{"compound": "Zr2PdGa", "space_group": "P4/mmm", "method": "SevenNet-l3i5 (machine-learned potential)", "remark": "doubtful: it relaxed to a cell whose proportions differ from the given one's by over 8%", "shear modulus (Hill average) [GPa]": 18.73, "Young's modulus (Hill average) [GPa]": 53.49, "elastic constant C11 [GPa]": 130.9, "elastic constant C12 [GPa]": 112.7, "elastic constant C13 [GPa]": 137.4, "elastic constant C33 [GPa]": 177.3}
{"compound": "Ga2BAs2Sb", "space_group": "Imm2", "method": "SevenNet-0+D3(BJ) (machine-learned potential)", "shear modulus (Hill average) [GPa]": 24.69, "Young's modulus (Hill average) [GPa]": 66.91, "Poisson's ratio (Hill average)": 0.355, "longitudinal speed of sound in a polycrystal [km/s]": 4.387, "transverse speed of sound in a polycrystal [km/s]": 2.079, "elastic Debye temperature [K]": 254.7}
{"compound": "NaSr2O6At", "space_group": "Fm-3m", "method": "PET-MAD-S 1.6+D3(BJ) (machine-learned potential)", "shear modulus (Hill average) [GPa]": 66.88, "Young's modulus (Hill average) [GPa]": 161.9, "elastic constant C11 [GPa]": 208.1, "elastic constant C12 [GPa]": 35.85, "elastic constant C44 [GPa]": 56.43, "highest zone-centre vibration of the computed cell [cm⁻¹]": 732.4}
{"compound": "Na2PtS2 (sodium platinum sulfide)", "space_group": "Immm", "method": "PET-OMat-S+D3(BJ) (machine-learned potential)", "shear modulus (Hill average) [GPa]": 13.86, "Young's modulus (Hill average) [GPa]": 38.09, "Poisson's ratio (Hill average)": 0.374, "longitudinal speed of sound in a polycrystal [km/s]": 3.603, "transverse speed of sound in a polycrystal [km/s]": 1.617, "elastic Debye temperature [K]": 203.1}
{"compound": "Sr2In3GaO8 (strontium indium gallium oxide)", "space_group": "R-3m", "method": "r2SCAN meta-GGA", "shear modulus (Hill average) [GPa]": 31.43, "Young's modulus (Hill average) [GPa]": 87.38, "energy of mixing from SrIn2O4 and SrGa2O4 in the Fd-3m structure [meV/atom]": 7.078, "Poisson's ratio (Hill average)": 0.390, "longitudinal speed of sound in a polycrystal [km/s]": 5.442, "transverse speed of sound in a polycrystal [km/s]": 2.310}
{"compound": "Zr3SnN", "space_group": "Cmcm", "method": "PET-OMAD-S (machine-learned potential)", "shear modulus (Hill average) [GPa]": 64.26, "Young's modulus (Hill average) [GPa]": 165.8, "Poisson's ratio (Hill average)": 0.290, "longitudinal speed of sound in a polycrystal [km/s]": 5.368, "transverse speed of sound in a polycrystal [km/s]": 2.917, "elastic Debye temperature [K]": 370.6}
{"compound": "IrCu2", "space_group": "P-3m1", "method": "PET-OMat-S (machine-learned potential)", "shear modulus (Hill average) [GPa]": 82.96, "Young's modulus (Hill average) [GPa]": 219.0, "elastic constant C11 [GPa]": 371.0, "elastic constant C12 [GPa]": 158.9, "elastic constant C13 [GPa]": 114.5, "elastic constant C33 [GPa]": 317.9}
{"compound": "Zn5MgSTe2Se3", "space_group": "Pm", "method": "SevenNet-l3i5+D3(BJ) (machine-learned potential)", "shear modulus (Hill average) [GPa]": 16.87, "Young's modulus (Hill average) [GPa]": 46.12, "highest zone-centre vibration of the computed cell [cm⁻¹]": 313.6, "energy of mixing from MgZn5SSe5 and MgZn5STe5 in the Pm structure [meV/atom]": 4.233, "Poisson's ratio (Hill average)": 0.367, "longitudinal speed of sound in a polycrystal [km/s]": 4.027}
{"compound": "GdY3C8 (gadolinium yttrium carbide)", "space_group": "Immm", "method": "MACE-MPA-0 (machine-learned potential)", "shear modulus (Hill average) [GPa]": 39.70, "Young's modulus (Hill average) [GPa]": 106.4, "highest zone-centre vibration of the computed cell [cm⁻¹]": 1649, "energy of mixing from YC2 and GdC2 in the I4/mmm structure [meV/atom]": 2.115, "Poisson's ratio (Hill average)": 0.340, "longitudinal speed of sound in a polycrystal [km/s]": 5.671}
{"compound": "KLiZnTe2 (potassium lithium zinc telluride)", "space_group": "I-4m2", "method": "DFT (PBEsol)", "shear modulus (Hill average) [GPa]": 11.16, "Young's modulus (Hill average) [GPa]": 28.89, "elastic constant C11 [GPa]": 56.64, "elastic constant C12 [GPa]": 6.72, "elastic constant C13 [GPa]": 11.70}
{"compound": "HfZr2NbN4 (hafnium zirconium niobium nitride)", "space_group": "R-3m", "method": "PET-OMat-S (machine-learned potential)", "shear modulus (Hill average) [GPa]": 125.7, "Young's modulus (Hill average) [GPa]": 323.2, "elastic constant C11 [GPa]": 406.4, "elastic constant C12 [GPa]": 153.1, "elastic constant C13 [GPa]": 194.6, "elastic constant C33 [GPa]": 368.9}
{"compound": "AlIn2GaN4 (aluminum indium gallium nitride)", "space_group": "I-4", "method": "r2SCAN meta-GGA", "shear modulus (Hill average) [GPa]": 83.67, "Young's modulus (Hill average) [GPa]": 215.6, "energy of mixing from In3GaN4 and Al3GaN4 in the I-42m structure [meV/atom]": 6.893, "Poisson's ratio (Hill average)": 0.288, "Vickers hardness (empirical estimate) [GPa]": 12.63, "longitudinal speed of sound in a polycrystal [km/s]": 6.801}
{"compound": "HfZr4PtS12 (hafnium zirconium platinum sulfide)", "space_group": "C2/m", "method": "PET-OMat-S+D3(BJ) (machine-learned potential)", "shear modulus (Hill average) [GPa]": 21.54, "Young's modulus (Hill average) [GPa]": 54.80, "highest zone-centre vibration of the computed cell [cm⁻¹]": 335.6, "energy of mixing from Zr2PtS6 and HfZr2S6 in the P-31m structure [meV/atom]": 2.690, "Poisson's ratio (Hill average)": 0.272}
{"compound": "Y4RhAl", "space_group": "F-43m", "method": "PET-OMAD-S (machine-learned potential)", "shear modulus (Hill average) [GPa]": 27.90, "Young's modulus (Hill average) [GPa]": 72.83, "elastic constant C11 [GPa]": 105.5, "elastic constant C12 [GPa]": 40.73, "elastic constant C44 [GPa]": 25.25, "Poisson's ratio (Hill average)": 0.305}
{"compound": "LaSeO3F", "space_group": "P-1", "method": "SevenNet-0 (machine-learned potential)", "shear modulus (Hill average) [GPa]": 15.18, "Young's modulus (Hill average) [GPa]": 40.53, "Poisson's ratio (Hill average)": 0.335, "longitudinal speed of sound in a polycrystal [km/s]": 3.933, "transverse speed of sound in a polycrystal [km/s]": 1.958, "elastic Debye temperature [K]": 241.3}
{"compound": "YSc3O6", "space_group": "Pmn21", "method": "DFT (PBEsol)", "shear modulus (Hill average) [GPa]": 63.37, "Young's modulus (Hill average) [GPa]": 166.5, "energy of mixing from Sc2O3 and Y2O3 in the Pnma structure [meV/atom]": 54.41, "Poisson's ratio (Hill average)": 0.314, "longitudinal speed of sound in a polycrystal [km/s]": 6.897, "transverse speed of sound in a polycrystal [km/s]": 3.594}
{"compound": "Sc4Pd2Ag", "space_group": "R-3m", "method": "PET-OMat-S (machine-learned potential)", "shear modulus (Hill average) [GPa]": 23.00, "Young's modulus (Hill average) [GPa]": 63.00, "elastic constant C11 [GPa]": 111.6, "elastic constant C12 [GPa]": 76.79, "elastic constant C13 [GPa]": 61.09, "elastic constant C33 [GPa]": 106.0}
{"compound": "intermetallic Au8Cu", "space_group": "I4/mmm", "method": "MACE-MPA-0 (machine-learned potential)", "shear modulus (Hill average) [GPa]": 21.42, "Young's modulus (Hill average) [GPa]": 61.02, "elastic constant C11 [GPa]": 164.8, "elastic constant C12 [GPa]": 111.0, "elastic constant C13 [GPa]": 126.9, "elastic constant C33 [GPa]": 151.4}
{"compound": "NaCd2InS4 (sodium cadmium indium sulfide)", "space_group": "Cm", "method": "r2SCAN meta-GGA", "shear modulus (Hill average) [GPa]": 12.86, "Young's modulus (Hill average) [GPa]": 35.45, "Poisson's ratio (Hill average)": 0.378, "longitudinal speed of sound in a polycrystal [km/s]": 4.084, "transverse speed of sound in a polycrystal [km/s]": 1.809, "elastic Debye temperature [K]": 205.4}
{"compound": "HgMg3O2S2", "space_group": "C2", "method": "MACE-MPA-0+D3(BJ) (machine-learned potential)", "shear modulus (Hill average) [GPa]": 22.16, "Young's modulus (Hill average) [GPa]": 60.76, "highest zone-centre vibration of the computed cell [cm⁻¹]": 506.4, "energy of mixing from Hg2OS and Mg2OS in the I-42d structure [meV/atom]": -26.65, "Poisson's ratio (Hill average)": 0.371, "longitudinal speed of sound in a polycrystal [km/s]": 4.968}
{"compound": "Sc2GeO5", "space_group": "I4_1/amd", "method": "MACE-MPA-0 (machine-learned potential)", "shear modulus (Hill average) [GPa]": 71.28, "Young's modulus (Hill average) [GPa]": 184.1, "elastic constant C11 [GPa]": 305.8, "elastic constant C12 [GPa]": 112.4, "elastic constant C13 [GPa]": 95.32, "elastic constant C33 [GPa]": 170.2}
{"compound": "V2NiRu7Si6 (vanadium nickel ruthenium silicide)", "space_group": "Fmm2", "method": "PET-OMat-S (machine-learned potential)", "shear modulus (Hill average) [GPa]": 79.79, "Young's modulus (Hill average) [GPa]": 214.5, "highest zone-centre vibration of the computed cell [cm⁻¹]": 408.6, "energy of mixing from VRu4Si3 and VNi4Si3 in the P4/mmm structure [meV/atom]": 23.41, "Poisson's ratio (Hill average)": 0.344, "longitudinal speed of sound in a polycrystal [km/s]": 6.303}
{"compound": "Hf6Fe2CoN6 (hafnium iron cobalt nitride)", "space_group": "Fmmm", "method": "PET-OMat-S (machine-learned potential)", "shear modulus (Hill average) [GPa]": 138.0, "Young's modulus (Hill average) [GPa]": 347.6, "highest zone-centre vibration of the computed cell [cm⁻¹]": 608.5, "energy of mixing from Hf2CoN2 and Hf2FeN2 in the I4/mmm structure [meV/atom]": 1.830, "Poisson's ratio (Hill average)": 0.259, "longitudinal speed of sound in a polycrystal [km/s]": 5.827}
{"compound": "intermetallic Ti3Ni4Bi4", "space_group": "I-42m", "method": "SevenNet-0+D3(BJ) (machine-learned potential)", "shear modulus (Hill average) [GPa]": 30.14, "Young's modulus (Hill average) [GPa]": 83.61, "elastic constant C11 [GPa]": 175.2, "elastic constant C12 [GPa]": 88.92, "elastic constant C13 [GPa]": 94.50, "elastic constant C33 [GPa]": 208.9}
{"compound": "Sb4As2S3", "space_group": "C2/m", "method": "SevenNet-l3i5 (machine-learned potential)", "remark": "doubtful: it relaxed to a cell whose proportions differ from the given one's by over 8%", "shear modulus (Hill average) [GPa]": 9.21, "Young's modulus (Hill average) [GPa]": 24.02, "highest zone-centre vibration of the computed cell [cm⁻¹]": 233.6, "Poisson's ratio (Hill average)": 0.304, "longitudinal speed of sound in a polycrystal [km/s]": 2.616, "transverse speed of sound in a polycrystal [km/s]": 1.388}
{"compound": "Sn3Si2CGe4", "space_group": "C2", "method": "PET-MAD-S 1.6 (machine-learned potential)", "shear modulus (Hill average) [GPa]": 46.25, "Young's modulus (Hill average) [GPa]": 114.8, "highest zone-centre vibration of the computed cell [cm⁻¹]": 701.7, "energy of mixing from Si5CGe4 and Sn5CGe4 in the I-4 structure [meV/atom]": 20.94, "Poisson's ratio (Hill average)": 0.241, "Vickers hardness (empirical estimate) [GPa]": 6.984}
{"compound": "Ti2Si5C7", "space_group": "R3m", "method": "DFT (PBEsol)", "shear modulus (Hill average) [GPa]": 87.26, "Young's modulus (Hill average) [GPa]": 228.9, "elastic constant C11 [GPa]": 399.2, "elastic constant C12 [GPa]": 114.0}
{"compound": "Al6P5Sb", "space_group": "C2", "method": "DFT (PBEsol)", "shear modulus (Hill average) [GPa]": 42.12, "Young's modulus (Hill average) [GPa]": 107.4, "Poisson's ratio (Hill average)": 0.275, "Vickers hardness (empirical estimate) [GPa]": 6.360, "longitudinal speed of sound in a polycrystal [km/s]": 6.969}
{"compound": "Cs4IrS4 (cesium iridium sulfide)", "space_group": "C2/m", "method": "r2SCAN meta-GGA", "remark": "not the ground state", "shear modulus (Hill average) [GPa]": 7.34, "Young's modulus (Hill average) [GPa]": 19.16, "highest zone-centre vibration of the computed cell [cm⁻¹]": 374.1, "largest spin moment on one atom [μB]": 1.379, "Poisson's ratio (Hill average)": 0.305, "longitudinal speed of sound in a polycrystal [km/s]": 2.449}
{"compound": "Pd3Au2SnAs2", "space_group": "Cm", "method": "PET-MAD-S 1.6 (machine-learned potential)", "remark": "doubtful: it relaxed to a cell whose proportions differ from the given one's by over 8%", "shear modulus (Hill average) [GPa]": 18.13, "Young's modulus (Hill average) [GPa]": 50.76, "highest zone-centre vibration of the computed cell [cm⁻¹]": 228.3, "energy of mixing from Au5SnAs2 and Pd5SnAs2 in the Immm structure [meV/atom]": -8.769, "Poisson's ratio (Hill average)": 0.400, "longitudinal speed of sound in a polycrystal [km/s]": 3.105}
{"compound": "intermetallic Pt2PdNi3", "space_group": "P3m1", "method": "EAM (force field)", "shear modulus (Hill average) [GPa]": 56.82, "Young's modulus (Hill average) [GPa]": 154.2, "elastic constant C11 [GPa]": 269.2, "elastic constant C12 [GPa]": 144.5, "elastic constant C13 [GPa]": 126.1, "elastic constant C33 [GPa]": 281.1}
{"compound": "Y3CuAl3Si2", "space_group": "P-62m", "method": "PET-OMAD-S (machine-learned potential)", "shear modulus (Hill average) [GPa]": 54.86, "Young's modulus (Hill average) [GPa]": 136.0, "elastic constant C11 [GPa]": 140.6, "elastic constant C12 [GPa]": 59.81, "elastic constant C13 [GPa]": 56.40, "elastic constant C33 [GPa]": 158.6}